Calculated properties

Within ωB97M-V without VV10//ωB97X-D3(BJ), gaseous Ir(CO)(NO) (name: carbonyl(nitrosyl)iridium) is found to have a dipole moment of 1.96 D. the Au–Hg pair (neutral atoms, isolated) (lowest electronic state found, positive if the Hg end is positive) was studied in scalar-relativistic r²SCAN, where its dipole moment (1.6 Å apart) equals 0.40 D, its dipole moment (1.8 Å apart) equals 0.61 D, its dipole moment (2 Å apart) equals 0.79 D, its dipole moment (2.2 Å apart) equals 0.96 D, its dipole moment (2.4 Å apart) equals 1.10 D and its dipole moment (2.6 Å apart) equals 1.20 D. gaseous VO(OtBu)3 was studied in PBE0-D3(BJ), where its dipole moment equals 0.42 D, its HOMO energy equals -7.64 eV, its calculated HOMO-LUMO gap equals 6.15 eV, its zero-point energy equals 1002.6 kJ/mol, its standard entropy at 298 K equals 638 J/(mol K) and its harmonic wavenumber of the strongest infrared band equals 1011 cm-1. Within scalar-relativistic r²SCAN, the Rh–Ta pair (neutral atoms, isolated) (lowest electronic state found, positive if the Ta end is positive) is found to have a dipole moment (1.4 Å apart) of 0.55 D, a dipole moment (1.5 Å apart) of 0.76 D, a dipole moment (1.6 Å apart) of 1.13 D, a dipole moment (1.8 Å apart) of 1.80 D and a dipole moment (2 Å apart) of 2.12 D. gaseous [Mg(Me-amd)2]2 (Me-amd: N,N'-dimethylacetamidinato) was studied in PBE0-D3(BJ), where its dipole moment equals 0.01 D, its HOMO energy equals -5.11 eV, its calculated HOMO-LUMO gap equals 4.79 eV, its zero-point energy equals 1382.1 kJ/mol, its standard entropy at 298 K equals 909 J/(mol K) and its harmonic wavenumber of the strongest infrared band equals 1646 cm-1. Within PBE0-D3(BJ), gaseous [Cu(iPr-amd)]2 (iPr-amd: N,N'-diisopropylacetamidinato) is found to have a dipole moment of 0.00 D, a HOMO energy of -4.89 eV, a calculated HOMO-LUMO gap of 4.64 eV, a zero-point energy of 1290.7 kJ/mol, a standard entropy at 298 K of 754 J/(mol K) and a harmonic wavenumber of the strongest infrared band of 1601 cm-1. Within PBE0-D3(BJ), gaseous Hf(NHiPr)(NMe2)3 is found to have a dipole moment of 0.33 D, a HOMO energy of -5.71 eV, a calculated HOMO-LUMO gap of 5.40 eV, a zero-point energy of 927.9 kJ/mol, a standard entropy at 298 K of 650 J/(mol K) and a harmonic wavenumber of the strongest infrared band of 2960 cm-1. Within PBE0-D3(BJ), gaseous AuMe(CO) is found to have a dipole moment of 1.65 D, a HOMO energy of -7.47 eV, a calculated HOMO-LUMO gap of 5.61 eV, a zero-point energy of 114.2 kJ/mol, a standard entropy at 298 K of 311 J/(mol K) and a harmonic wavenumber of the strongest infrared band of 2217 cm-1.